PbYBiZrO6 (space group P4bm); HSE06; computed least direct gap: 2.93 eV